First-principles data

Task: estimate the PBE0-D3(BJ)/SMD//B3LYP-D4 result for OH⁻-mediated Si–O bond scission in the SiO2 model cluster SiF3-OSi(OH)2F in water (3 further explicit waters, etchant at 1 mol/L, associative path) (remark: this method missed its lab check).
Answer: G(reactant complex) − G(separated reactants) at 25 °C -35.3 kJ/mol, relative free energy ΔG of the adduct IM1 at 25 °C (separated reactants taken as zero) -35.9 kJ/mol, ΔG(TS2, 2 H transfers) vs. separated reactants at 25 °C -40.1 kJ/mol, ΔG of the second intermediate vs. separated reactants (adduct, 25 °C) -91.1 kJ/mol, ΔG(isolated reactants → TS3) at 25 °C with the Si-O bond forming in TS3 -48.1 kJ/mol and Gibbs free energy of the third intermediate (adduct) relative to the separated reactants at 25 °C -57.2 kJ/mol

Q: What does DD-PBE0 on HSE06 geometries give for a P_Si-V_Si pair in zinc blende SiGe (an ordered alloy, charge 0, spin 1/2, about C1 symmetry, nucleus: Si with 4 Ge at 2.39 to 2.42 Å, 5.91 Å from the atom with the most spin) (remark: the ground state is unsure)?
A: The Voronoi spin population of the atom is 0.029 electrons.

Q: What does DFT (r2SCAN) give for N on Ge's site next to P on Ge's site in diamond-cubic Ge (Fd-3m) (at the measured lattice, charge 0, C3v symmetry, local vibrational mode: the 3rd highest of 3)?
A: The harm. freq. is 300 1/cm and the vibrational wavenumber in the harmonic approximation using a cell with 64 sites and a single k point is 303 1/cm.

Task: estimate the r2SCAN-D4//PBE0-D3(BJ) result for the gas-phase reaction SiMe3F → SiMe2F + Me.
Answer: bond dissociation enthalpy, ΔH_298 368.7 kJ/mol

Task: estimate the PBE0-D3(BJ) result for the gas-phase reaction AlH(CH3)I → Al(CH3) + HI (remark: the same calculation in ωB97M-V missed its lab check on main-group barriers; the saddle lies below the separated products).
Answer: one-step enthalpy of activation, 298 K 236.9 kJ/mol and single-step activation entropy at 298 K and 1 bar -9 J/(mol K)

Task: estimate the hybrid DFT (HSE06) result for a F_O-F_i pair in InGaZnO4 (P2/m) (Ga and Zn ordered in rows, charge +1, spin 1/2, on the O site with 2 Ga and 2 Zn at a mean 1.99 Å, about C1 symmetry, nucleus: Ga with 4 O at 1.81 to 1.86 Å, 1.81 Å from the atom with the most spin) (remark: the isotropic part lacks core polarization).
Answer: A_iso(⁶⁹Ga) -63.5 MHz and ⁶⁹Ga anisotropic hyperfine parameter b (A∥ = a + 2b) -0.93 MHz

Task: estimate the PBEsol on HSE06 geometries result for a V_Ga-V_P pair in zinc blende GaP (F-43m) (charge +1, spin 1/2, about Cs symmetry, nucleus: P with 3 Ga at 2.31 to 2.34 Å, 3.6 Å from the atom with the most spin, mean of 2 alike) (remark: the isotropic part lacks core polarization; in a test radical the isotropic part was over 25% off the all-electron value).
Answer: isotropic component of the phosphorus-31 hyperfine tensor 115 MHz and anisotropic part of the ³¹P hyperfine tensor, (A∥ − a_iso)/2 21.1 MHz

Task: estimate the r2SCAN+rVV10 result for an inhibitor layer of thiophene (bound by thiophene → C4H3S* + ½ H2) on clean Cu(111) (1.48 nm² cell, 0.7 molecules per nm²).
Answer: surface work function 4.43 eV

Task: estimate the r2SCAN+rVV10 result for a 4H-SiC(0001) slab with each top Si singly terminated by OH, after one-for-one replacement of OH with F to a coverage of 3.1 F/nm² (0.98 nm² cell) (remark: on the hexagonally stacked one of this polytype's two terraces; the starting surface has a lower form).
Answer: mean Bader charge of added F bonded to 1 Si -0.87 e and mean F-Si bond length for added F bonded to 1 Si 1.598 Å

Q: What does DFT (r2SCAN) give for polar orthorhombic (Pca21) HfO2 with Y on 3.12% of the cation sites and Nb on 3.12% of the cation sites (stress-free, one quasi-random Hf30YNbO64 cell, uniform polarization reversal with the polar and spacer layers swapping roles) (remark: not checked against measurements)?
A: The E_reversed − E_initial (dopants fixed in place) is 0.5 meV per formula unit and the Psp (half the switching charge along c) is 51.8 μC/cm².

Task: estimate the r2SCAN on r2SCAN+rVV10 geometries result for a C atom (in C11H25HfN3; bonded to 3 H and N; 3.0 Å above the adsorbate-free surface's top heavy atom; one of 5 alike) of reacted HfCp(NMe2)3 (turned into C11H25HfN3 (with H2 from the slab, on O)) on SiO2(0001) (α-quartz, 9.7 geminal silanols/nm²) (coverage 0.70 per nm²) (remark: other products may be lower).
Answer: ground-state partial charge on C from Bader analysis 0.34 e, C Bader charge (core-hole state, incl. hole charge) -0.80 e, adsorbate Bader electron gain in the core-hole state (overstates charge transfer) 0.10 and peak-to-peak variation of the initial-state carbon 1s shift among like atoms 0.38 eV

Q: What does CCSD(T)//PBE0-D3(BJ) give for the gas-phase reaction In(OiPr)3 + HF → InF(OiPr)2 + iPrOH (remark: not checked against measurements)?
A: The reaction enthalpy at 298 K is -14.6 kJ/mol.

Q: What does r2SCAN+rVV10 give for a single Mo adatom on W(110) with Pd in a quarter of its top layer (remark: the added element's arrangement is assumed)?
A: The nearest-neighbor W distance at the lowest-energy site is 2.40 Å, the zad − z_top(clean) at the lowest-energy site is 1.74 Å, the Bader charge at the most stable site is 0.01 e and the Hirshfeld spin moment (absolute value) of the adsorbed atom at its global-minimum adsorption site is 0.00 μ_B.

Task: estimate the DFT-PBEsol result for a single N adatom on Ir(111) (remark: not checked against measurements).
Answer: atomic adsorption energy with respect to the isolated atom (negative means binding) -5.782 eV

Q: What does LAK ΔSCF on r2SCAN geometries give for a Ti atom (bonded to 3 N at 2.08 to 2.12 Å, 1 H at 2.14 Å and 3 O at 2.20 to 2.44 Å; bonded to the added H; in the electrode's outer plane that the polarization points away from) at interstitial H (2.2 Å into the orthorhombic Hf0.5Zr0.5O2 from the electrode's outer plane that the polarization points away from) in a stack of o-phase Hf0.5Zr0.5O2 MIM stack (TiN(111) electrodes, O excess of 5.6 atoms nm⁻²) (remark: atoms' shifts narrowly missed their lab check; one small model of the interface; the oxide has a head-to-head domain wall)?
A: The Ti 2p3/2 core-electron binding energy (CEBE) from the Fermi level, with one-line calibration to experiment is 454.98 eV and the Ti 2p BE shift vs. the mean BE inside the defect-free electrode is -0.04 eV.

Task: estimate the RPBE on r2SCAN+rVV10 geometries result for single Au adatom on a free-standing pristine 1T-ZrS2 monolayer (remark: not checked against measurements).
Answer: ΔE‡ for passage through the sheet, relative to the landing site 2.16 eV

Q: What does scalar-relativistic PBE0 give for the Cr–Sr pair (neutral atoms, isolated) (lowest electronic state found, relative to the separate atoms) (remark: not checked against measurements)?
A: The pair potential V(r) at r = 0.25 Å is 9483.3 eV, the pair potential V(r) at r = 0.3 Å is 6271.4 eV, the pair potential V(r) at r = 0.35 Å is 4242.3 eV, the pair potential V(r) at r = 0.4 Å is 2909.8 eV, the pair potential V(r) at r = 0.45 Å is 2074.5 eV and the pair potential V(r) at r = 0.5 Å is 1527.1 eV.

Q: What does transition-state theory on PBE0-D3(BJ) give for the gas-phase reaction TeH(NiPr2) → TeH(NHiPr) + propene (remark: not checked against measurements)?
A: The lg(k∞/s⁻¹) at T = 200 °C is -14.7, the lg(k∞/s⁻¹) at T = 300 °C is -9.7 and the lg(k∞/s⁻¹) at T = 400 °C is -6.2.

Q: What does B2GP-PLYP-D3(BJ)//ωB97X-D3(BJ) give for the gas-phase dissociation RhCp(NMe3) → RhCp + NMe3 (remark: not checked against measurements)?
A: The BDE at 0 K is 1.27 eV.

Task: estimate the PBEsol (partly with r2SCAN force constants) + T-matrix and Boltzmann transport result for Zn on In's site in wurtzite InN (P63mc) (charge -1, no free-carrier scattering, 1e20 defects/cm³, averaged over directions) (remark: the same calculation in r2SCAN missed its lab check on dopants that give free carriers; the host's gap nearly or wholly closes in this functional).
Answer: lattice thermal conductivity at room temperature with defect scattering from the mass difference only 82.1 W/m·K

Q: What does r2SCAN-D4//ωB97X-D3(BJ) give for the gas-phase ion-pair formation e⁻ + MoCl2(CO)2 → MoCl2(CO)⁻ + CO⁺ + e⁻ (remark: not checked against measurements)?
A: The thermodynamic threshold (T = 0 K) is 13.46 eV.

Q: What does r2SCAN+rVV10 give for a freestanding ZrO2 membrane with (110) faces and 12 cation layers, derived from the cubic Fm-3m polymorph (bare, held to its symmetry) (remark: this method missed its lab check; keeps its phase only while its symmetry is held)?
A: The percentage change from bulk in the separation of cation layers 1 and 2 (labelled from the surface inwards, mean of upper and lower faces) is -23.4 %, the percentage change from bulk in the separation of cation layers 2 and 3 (labelled from the surface inwards, mean of upper and lower faces) is 15.9 %, the percentage change from bulk in the separation of cation layers 3 and 4 (labelled from the surface inwards, mean of upper and lower faces) is -8.0 %, the percentage change from bulk in the separation of cation layers 4 and 5 (labelled from the surface inwards, mean of upper and lower faces) is 5.2 %, the percentage change from bulk in the separation of cation layers 5 and 6 (labelled from the surface inwards, mean of upper and lower faces) is -3.3 % and the percentage change from bulk in the separation of cation layers 6 and 7 (labelled from the surface inwards, mean of upper and lower faces) is 3.0 %.

Task: estimate the HSE06 on r2SCAN+rVV10 geometries result for Y-substituted polar orthorhombic Hf0.5Zr0.5O2 with Y on 6.25% of cation sites and 1.56% of the O sites vacant to compensate it ((001) film at -3% biaxial strain, one quasi-random Hf15Zr15Y2O63 cell, uniform polarization reversal with oxygen crossing the cation planes, through Pbcm) (remark: not checked against measurements).
Answer: transition-state energy for polarization switching, relative to the initial polar state 135.4 meV per formula unit

Q: What does r2SCAN on HSE06 geometries give for a B_Si-P_Si pair in β-Si3N4 (P6_3/m) (charge +1, spin 1/2, about C1 symmetry, nucleus: B with 4 N at 1.56 to 1.71 Å, part of the defect, 1.71 Å from the atom with the most spin) (remark: in a test radical the isotropic part was over 25% off the all-electron value)?
A: The isotropic hyperfine parameter a for ¹¹B is -15.8 MHz and the A_dip(¹¹B) (A∥ = A_iso + 2A_dip) is 1.47 MHz.